Computed values

Ga2Al5BN8 (P3m1); PW91; calculated band gap 3.01 eV